DFT results

1. SnPt$_{3}$Te$_{8}$ in P-3m1: MACE-MPA-0 (machine-learned potential) bulk modulus 53 GPa
2. ordered Mg$_{0.5}$Cd$_{1.5}$Sc$_{3}$Ag in I4mm: r2SCAN bulk modulus 73 GPa